Calculated properties

r2SCAN run on BaGa2Pt2Sr (P-3m1, no. 164) finished: reflectance (λ = 450 nm) = 50 %, reflectance (λ = 550 nm) = 55 %, reflectance (λ = 633 nm) = 49 %, reflectance (λ = 650 nm) = 49 %
r2SCAN run on Cu3PtY2 (Pmm2, no. 25) finished: reflectance (λ = 450 nm) = 49 %, reflectance (λ = 550 nm) = 46 %, reflectance (λ = 633 nm) = 64 %, reflectance (λ = 650 nm) = 66 %
r2SCAN run on CGaSc2V (P4/mmm, no. 123) finished: reflectance (λ = 450 nm) = 49 %, reflectance (λ = 550 nm) = 50 %, reflectance (λ = 633 nm) = 48 %, reflectance (λ = 650 nm) = 48 %
r2SCAN run on Ca3Ag2Si4 (C2/m) finished: reflectance (λ = 450 nm) = 42 %, reflectance (λ = 550 nm) = 40 %, reflectance (λ = 633 nm) = 41 %, reflectance (λ = 650 nm) = 41 %
r2SCAN run on zeta-Cu10Sn3 (P6_3/m, no. 176) finished: reflectance (λ = 450 nm) = 58 %, reflectance (λ = 550 nm) = 62 %, reflectance (λ = 633 nm) = 71 %, reflectance (λ = 650 nm) = 71 %
r2SCAN run on Y3InC3 (Pmma) finished: reflectance (λ = 450 nm) = 39 %, reflectance (λ = 550 nm) = 37 %, reflectance (λ = 633 nm) = 39 %, reflectance (λ = 650 nm) = 40 %
r2SCAN run on NiPt3Sc2 (Cmmm, no. 65) finished: reflectance (λ = 450 nm) = 55 %, reflectance (λ = 550 nm) = 56 %, reflectance (λ = 633 nm) = 55 %, reflectance (λ = 650 nm) = 55 %
r2SCAN run on PdPrSb (P6_3/mmc, no. 194) finished: reflectance (λ = 450 nm) = 38 %, reflectance (λ = 550 nm) = 44 %, reflectance (λ = 633 nm) = 51 %, reflectance (λ = 650 nm) = 52 %
r2SCAN run on YScRuPt (P4mm) finished: reflectance (λ = 450 nm) = 41 %, reflectance (λ = 550 nm) = 50 %, reflectance (λ = 633 nm) = 59 %, reflectance (λ = 650 nm) = 61 %
r2SCAN run on HfN8Ti7 (Fm-3m, no. 225) finished: reflectance (λ = 450 nm) = 21 %, reflectance (λ = 550 nm) = 75 %, reflectance (λ = 633 nm) = 87 %, reflectance (λ = 650 nm) = 89 %
r2SCAN run on Ti3Ir2Pd (P4/mmm) finished: reflectance (λ = 450 nm) = 51 %, reflectance (λ = 550 nm) = 52 %, reflectance (λ = 633 nm) = 50 %, reflectance (λ = 650 nm) = 51 %
r2SCAN run on Ru5Ta6Ti (Cmmm, no. 65) finished: reflectance (λ = 450 nm) = 56 %, reflectance (λ = 550 nm) = 56 %, reflectance (λ = 633 nm) = 59 %, reflectance (λ = 650 nm) = 59 %
r2SCAN run on AuCu4Ga3Y2 (P-4m2, no. 115) finished: reflectance (λ = 450 nm) = 37 %, reflectance (λ = 550 nm) = 62 %, reflectance (λ = 633 nm) = 77 %, reflectance (λ = 650 nm) = 78 %
r2SCAN run on La8PdAg2 (C2/m) finished: reflectance (λ = 450 nm) = 58 %, reflectance (λ = 550 nm) = 67 %, reflectance (λ = 633 nm) = 69 %, reflectance (λ = 650 nm) = 68 %
r2SCAN+rVV10 run on BiSn2Sr (P4/mmm, no. 123) finished: reflectance (λ = 450 nm) = 76 %, reflectance (λ = 550 nm) = 80 %, reflectance (λ = 633 nm) = 80 %, reflectance (λ = 650 nm) = 80 %
r2SCAN+rVV10 run on Cu2InSe4Sn (I-42m, no. 121) finished: reflectance (λ = 450 nm) = 26 %, reflectance (λ = 550 nm) = 29 %, reflectance (λ = 633 nm) = 25 %, reflectance (λ = 650 nm) = 23 %